| crystal | case | functional | remark | result |
|---|---|---|---|---|
| amorphous indium-gallium oxide (1:5 In:Ga) | Ga atom (bonded to 4 O at 1.81 to 1.91 Å), defect-free, quenched sample 8 | r²SCAN with semicore states | such values missed their lab check; a learned potential made the glass | nuclear quadrupole coupling constant C_Q of ⁷¹Ga -16.3 MHz |
| amorphous gallium-zinc oxide (5:1 Ga:Zn) | Ga atom (bonded to 4 O; 2.33 Å from the defect) at interstitial H (charge -1; as a hydroxyl; nearest metals Ga at 2.3 Å, Ga at 2.4 Å, Ga at 2.4 Å, Zn at 2.7 Å and Ga at 3.1 Å) | HSE06 on r²SCAN geometries | such values missed their lab check; a learned potential made the glass; metals trap two of the electrons; includes a lasting rearrangement of the glass; the sign means little, as η is near 1 | nuclear quadrupole coupling constant C_Q of ⁷¹Ga -38.8 MHz |
| amorphous indium gallium zinc oxide with an atomic ratio of In:Ga:Zn = 1:4:1 | Ga atom (with a share of the trapped electrons; neighbours O at 1.88, 1.89 and 2.01 Å; nearest metal Ga at 2.43 Å; 1.48 Å from the defect) at an O vacancy (charge 0; the missing O was bonded to 3 Ga; nearest metals Ga at 1.5 Å, Ga at 1.6 Å, Ga at 2.6 Å, Ga at 3.5 Å and Zn at 3.5 Å) | r²SCAN | such values missed their lab check; a learned potential made the glass; the sign means little, as η is near 1 | nuclear quadrupole coupling constant C_Q of ⁷¹Ga 28.3 MHz; electric field gradient asymmetry parameter 0.96 |
| non-crystalline Ga2O3 | Ga atom (bonded to 4 O; 3.35 Å from the defect) at an O vacancy holding one H (charge -1; as H on metal; the missing O was bonded to 3 Ga; nearest metals Ga at 1.6 Å, Ga at 1.9 Å, Ga at 2.1 Å, Ga at 3.2 Å and Ga at 3.4 Å) | LAK on r²SCAN geometries | such values missed their lab check; a learned potential made the glass; metals trap two of the electrons | nuclear quadrupole coupling constant C_Q of ⁷¹Ga 12.2 MHz |
| amorphous Ga-Zn oxide (Ga:Zn = 1:1) | Ga atom (bonded to 4 O; 3.52 Å from the defect) at interstitial H (charge +1; as a hydroxyl; nearest metals Ga at 2.4 Å, Ga at 2.5 Å, Zn at 2.8 Å, Zn at 2.8 Å and Ga at 3.0 Å) | r²SCAN | such values missed their lab check; a learned potential made the glass | nuclear quadrupole coupling constant C_Q of ⁷¹Ga 14.4 MHz; electric field gradient asymmetry parameter 0.63 |
| amorphous gallium-zinc oxide (2:1 Ga:Zn) | Ga atom (bonded to 4 O; 3.05 Å from the defect) at an O vacancy (charge +2; the missing O was bonded to 2 Ga and 1 Zn; nearest metals Zn at 2.6 Å, Zn at 3.0 Å, Ga at 3.1 Å, Ga at 3.2 Å and Ga at 3.6 Å) | HSE06 on r²SCAN geometries | such values missed their lab check; a learned potential made the glass | nuclear quadrupole coupling constant C_Q of ⁷¹Ga 33.8 MHz |
| amorphous In-Ga oxide (In:Ga = 1:2) | Ga atom (bonded to 5 O; 2.97 Å from the defect) at interstitial H (charge +1; as a hydroxyl; nearest metals Ga at 2.4 Å, Ga at 2.4 Å, Ga at 3.0 Å, Ga at 3.1 Å and In at 3.4 Å) | LAK on r²SCAN geometries | such values missed their lab check; a learned potential made the glass | nuclear quadrupole coupling constant C_Q of ⁷¹Ga 14.2 MHz |
| amorphous indium gallium zinc oxide with an atomic ratio of In:Ga:Zn = 2:3:1 | Ga atom (neighbours O at 1.87, 1.96, 1.97, 1.98 and 2.05 Å; nearest metal In at 3.04 Å; 3.98 Å from the defect) at an O vacancy (charge +2; the missing O was bonded to 4 In; nearest metals In at 2.0 Å, In at 2.3 Å, In at 2.3 Å, In at 2.4 Å and Ga at 3.8 Å) | LAK on r²SCAN geometries | such values missed their lab check; a learned potential made the glass; includes a lasting rearrangement of the glass | nuclear quadrupole coupling constant C_Q of ⁷¹Ga 14.0 MHz; electric field gradient asymmetry parameter 0.34 |
| amorphous indium gallium zinc oxide with an atomic ratio of In:Ga:Zn = 1:2:1 | Ga atom (bonded to 4 O; 2.88 Å from the defect) at interstitial H (charge -1; as H on metal; nearest metals Ga at 1.6 Å, Ga at 2.7 Å, Ga at 2.9 Å, Zn at 3.2 Å and Zn at 3.4 Å) | LAK on r²SCAN geometries | such values missed their lab check; a learned potential made the glass; usually not the lowest form at this charge | nuclear quadrupole coupling constant C_Q of ⁷¹Ga 19.0 MHz |